Simulation summary

According to PBE, a neutral sulfur vacancy (V_S) (next to 3 Hf) in HfSnS₂Se₂ in P3m1 (periodic cell with 24 atoms) (remark: doubtful: the moment doesn't fit the electron count, so bands are partly filled on this k-mesh) has a theoretical widest gap near the Fermi level of 0.262 eV and a theoretical gap between filled and empty levels of 0.000 eV.